First-principles data

At the r2SCAN+rVV10 level, a Li$_{2}$Te(111)/Ge(110) junction, coincidence cell 2 shows a work of separation of 0.387 J/m², a shortest distance across of 2.54 Å and an interface dipole of -1.22 eV.
At the r2SCAN+rVV10 level, a rhombohedral Ga$_{2}$O$_{3}$(0001)/cubic GeTe(111) junction shows a work of separation of 0.819 J/m², a shortest distance across of 1.92 Å and an interface dipole of -0.839 eV.
According to r2SCAN+rVV10, F-43m ZnSe(110) on C2/m Sb2AsS2(20-1) has a work of separation of 0.281 J/m², a shortest distance across of 3.30 Å and an interface dipole of -0.187 eV.
At the r2SCAN+rVV10 level, Fm-3m Au(110) on R-3m LaSb5O12(10-14) (remark: this method failed a lab check: work of separation) shows a work of separation of 0.901 J/m².
According to r2SCAN+rVV10, a Pd(100)/LiTaO$_{3}$(11$\bar{2}$0) junction (remark: this method failed a lab check: work of separation) has a work of separation of 1.28 J/m².
At the r2SCAN+rVV10 level, a Ta$_{6}$S(001)/NiSi(111) junction shows a work of separation of 4.91 J/m², a shortest distance across of 2.44 Å and a contact potential of -0.810 eV.
According to r2SCAN+rVV10, a TiN(100)/Ba$_{3}$MgNb$_{2}$O$_{9}$(01$\bar{1}$1) junction (remark: this method failed a lab check: work of separation) has a work of separation of 2.92 J/m².
At the r2SCAN+rVV10 level, an Ag(100)/SrF$_{2}$(111) junction, coincidence cell 2 (remark: this method failed a lab check: work of separation) shows a work of separation of 0.430 J/m².